Calculated properties

C₅H₅ClCuN₃O₂ [P2₁/c] by r2SCAN+rVV10 → bulk modulus B0 20 GPa
C₉H₁₀N₄O₂ [P-1] by hybrid DFT (HSE06) → computed Eg (direct) 3.05 eV, computed electronic band gap Eg with SOC included 3.05 eV
C₁₈H₁₈FNO [P-1] by hybrid DFT (HSE06) → computed band-gap energy 4.11 eV
calcium tantalum niobium oxide CaTaNb₂O₈ [Cmmm] by DFT (r2SCAN) → first-neighbor distance r(Nb–O) 1.97 Å, first-neighbor distance r(Ta–O) 1.97 Å, first-neighbor distance r(Ca–O) 2.27 Å
As2 Se3 [P-1] by hybrid DFT (HSE06) → computed Eg (direct) 2.21 eV, computed electronic band gap Eg with SOC included 1.88 eV [experiment: As2 Se3 (phase not stated): smallest direct gap 2.2 eV (single crystal, optical absorption and photoconduction); As2 Se3 (amorphous): optical gap 1.77 eV]
Au4 Ge1 In1 Sb2 [Fmmm] by DFT (r2SCAN) → absorption cross section per unit volume of a small sphere in water from 400 to 700 nm 7.1 μm²/μm³, absorption cross section per unit volume of a small sphere in water from 700 to 1350 nm 2.0 μm²/μm³
In5P3Te3 [Pmm2] by r2SCAN+rVV10 → occupied Te 5s band centre relative to EF -11.45 eV, number of 5p electrons per tellurium atom in filled states 4.3, occupied Te 5p band centre relative to EF -2.97 eV
Fe₃Ir₅ intermetallic [Cmmm], 193Ir nuclear gamma resonance (NGR) spectrum by DFT (r2SCAN) → mean isomer shift δ with respect to metallic iridium 0.43 mm/s
Cd2Co3O8 [P-1] by hybrid DFT (HSE06) → computed Eg (direct) 2.44 eV
silver copper fluoride Ag₃Cu₂F₇ [I4/mmm] by DFT (r2SCAN) → elastic constant C11 95.8 GPa, elastic constant C12 65.7 GPa, elastic constant C13 78.9 GPa, elastic constant C33 138 GPa, elastic constant C44 5.8 GPa, elastic constant C66 15.2 GPa
B1 Br12 La7 [R-3] by r2SCAN+rVV10 → ΔE to next VB (same spin) 0.04 eV
O6 Pb1 Ra1 Si2 [Cmcm] by DFT (r2SCAN) → formation energy per atom -2.80 eV atom⁻¹